Computed values

Crystal	System	Theory	Remark	Result
surface reaction Al(C2H5)F2_ads → AlF2_ads + C2H5_ads at the Al/Ru-terminated (110) surface of RuAl	-	r2SCAN+rVV10//rev-vdW-DF2	the same calculation in rev-vdW-DF2 missed its lab check; the slab's lower magnetic state isn't used	reaction barrier measured from the adsorbed reactant 0.09 eV; TS energy vs. gas-phase reactant -2.10 eV
AlN in the NaCl (B1) structure containing 16.7% beryllium and 16.7% silicon on the metal sites	fully relaxed, single Al32Be8Si8N48 SQS	GGA-PBEsol	not checked against measurements	lattice parameter a 3.984 Å
CH3CH2OH* → CH3CHOH* + H* step on ruthenium(0001) carrying 1.9 preadsorbed 1,3-cyclohexadiene (chd) molecules per nm²	1.59 nm² cell, chd: 1,3-cyclohexadiene	RPBE//rev-vdW-DF2	the reactant is unbound in this method, so this means little	reaction barrier measured from the adsorbed reactant 0.95 eV
Si(100)-(2×1):F with one F on each dimer atom	etch step (*Si)2(*SiF)SiF + HF(g) → (*Si)2SiF2 + *SiHF (HF breaking the Si-Si dimer bond), 1.18 nm^2 surface supercell	ωB97M-V//r2SCAN+rVV10 with a CCSD(T) cluster correction	r2SCAN+rVV10 missed its lab check on barriers	forward activation barrier starting from the adsorbed reactant 1.82 eV
a-GaZnO (Ga:Zn = 5:1)	O atom (bonded to 3 Ga; 3.04 Å from the defect) at an O vacancy (charge 0; the missing O was bonded to 3 Ga; nearest metals Ga at 1.5 Å, Ga at 1.8 Å, Ga at 2.4 Å, Zn at 3.2 Å and Ga at 3.5 Å)	HSE06 on r2SCAN geometries	such values missed their lab check; a learned potential made the glass	¹⁷O quadrupolar coupling constant C_Q 5.72 MHz
La2O3(0001) (hexagonal phase, clean surface)	F atom (bonded to 3 La of the surface; F-surface La 2.38 to 2.55 Å) of reacted NF3 (split into NO (with O from the slab, on La and O) and 3 × F (on La)), coverage 0.83 × 10¹⁴ cm⁻²	r2SCAN ΔSCF on r2SCAN+rVV10 geometries	not checked against measurements; other products may be lower	initial-state term of ΔE_B(F 1s) relative to F attached to N in NF3 gas -3.69 eV
Ni(CH3N(CH3)CH2CHN(CH3)CH3)Cl2 adsorbed on Ni/Si-terminated NiSi(010) (axes b < a < c)	-	rev-vdW-DF2	some starts fell apart, so it may be short-lived	Bader charge on the adsorbate (net) -1.68 e; adsorbate-induced work function change, one adsorbate per 1.73 nm² -1.04 eV; harmonic ν_max of the adsorbate 3103 1/cm
C_Si–F complex near the interface between SiO2 and the polar faces of 4H-SiC	in the 4H-SiC, 3.2 Å away from interface 1 with SiO2, Si face (0001)	HSE	one site in one model	total spin moment in charge state +3 0.00 μB
6-cation-layer free-standing (0001) slab of hexagonal wurtzite AlN (P63mc)	2 by 2 cell, the positive face taking up 3 Cl⁻ and the negative face the same number of H⁺ for every 33 Å²	PBEsol on r2SCAN+rVV10 geometries	not checked against measurements; the bare film is only metastable	ΔE_rxn per pair of charges added to the faces (clean-slab reference, HCl consumed, exothermic if negative) -4.936 eV
β-Si3N4(0001) with 6.0 NH2 and 6.0 NH per nm²	band of the bend of NH bonded to two Si (one mode per cell) at the reacting site after the step N-HfCl(NH2)2* + NH3 → N-Hf(NH2)3* + HCl (earlier: HfCl4 binds at N-H and loses Cl as HCl, then NH3 replaces the grafted group's Cl with NH2, releasing HCl (twice)), 1.5 nm² cell	rev-vdW-DF2	such values missed their lab check in r2SCAN+rVV10; the product may have lower forms	ν̃_harm 1183 1/cm
vacant O site with NH introduced, near the interface of amorphous HfO2 on amorphous In2O3	d_int = 0.0 Å (in a-HfO2, from interface #1)	HSE	one site in one model; the passivant doesn't stay bonded at the defect; the defect moves or rebonds away from this site; its depth differs with its charge	total spin moment in charge state +5 1 μB; largest Hirshfeld atomic magnetic moment, on N, in charge state +5 0.51 μB
step H2O* → OH* + H* on hfac-precovered Rh(111) (1.3 hfac/nm²)	1.57 nm² cell, hfac: hexafluoroacetylacetonate	optB88-vdW//rev-vdW-DF2	not checked against measurements	reaction energy at infinite separation of the adsorbed species 0.42 eV